Computed values

LuIr4B4 (space group P42/n)
functional: a learned potential, Reuss's bound at 300 K, on a structure that the potential relaxed and DFT didn't
Reuss bulk modulus at 300 K from a machine-learning interatomic potential: 269.4 GPa